DFT results

crystal & symmetry & system & functional & peak directionally averaged thermoelectric power factor for electrons, predicted by a model fit to full matrix elements [μW/(cm K²)] \\
\hline
K2ZnSn & Cmcm, orthorhombic & carriers: electrons & a model fitted to full electron-phonon transport (PBEsol, on bands fitted to HSE06's) & 11 \\
ZnO & P42/mnm & carriers: electrons & a model fitted to full electron-phonon transport (PBEsol, on bands fitted to HSE06's) & 5.8 \\